First-principles data

With r2SCAN, we obtain for migration of the N interstitial in iridium(IV) oxide (P4$_2$/mnm, no. 136) (N on the O site with that atom kicked out in the ground state, at the highest saddle point for 3D diffusion, where N has 2 O and 2 Ir neighbors) (remark: rough, from a coarse k-mesh) a defect relaxation volume of 5.3 Å3.
Calculations on the recoil ejection of Ge from the surface of Si$_{0.5}$Ge$_{0.5}$(100)-p(2×2) (clean, buckled dimers) (outward normal kick of 9.73 eV, Ge site with 3 Ge-Ge and 1 Ge-Si bonds to the surface, 1.50 Å down from the uppermost atom, 1.22 nm² surface cell at 0 K, one trajectory) with r2SCAN molecular dynamics yield a mag. moment on the Ge (atomic spheres, 92.29 fs) of 0.45 Bohr magnetons, a mag. moment on the Ge (atomic spheres, 112.6 fs) of 0.58 Bohr magnetons, a mag. moment on the Ge (atomic spheres, 136.05 fs) of 0.67 Bohr magnetons, a mag. moment on the Ge (atomic spheres, 167.85 fs) of 0.72 Bohr magnetons and a mag. moment on the Ge (atomic spheres, 199.64 fs) of 0.75 Bohr magnetons.
With HSE06 ΔSCF on r2SCAN+rVV10 geometries, we obtain for an F atom (bonded to P of the surface) of reacted ClF3 (split into Cl (on In and P), 2 × F (on In) and F (on P)) on clean (110) surface of InP (adsorbed at an areal density of 0.68/nm²) (remark: its lab check passed, but had no case like this; other products may be lower) a BE(F 1s) relative to E$_{vac}$ of the surface prior to adsorption (single-line experimental calibration) of 691.14 eV.
Calculations on P3̅m1 HfS$_2$ with As at 3.1×10²⁰ cm⁻³ on 1.04% of S sites (bulk layered material, ordered neutral dopants, lattice constants fixed at pristine r2SCAN+rVV10 values, SOC neglected) with r2SCAN on r2SCAN+rVV10 geometries (remark: not checked against measurements; the valence band edge is ill-defined) yield a calculated mean energy of the lowest minority-spin As p level in the gap (above the valence band edge) of 0.090 eV, a calculated bottom of the lowest minority-spin As p level in the gap (above the valence band edge) of 0.00 eV, a calculated top of the lowest minority-spin As p level in the gap (above the valence band edge) of 0.14 eV, a filling of the lowest minority-spin As p level in the gap of 100 % and a share on As of the lowest minority-spin As p level in the gap of 27 %.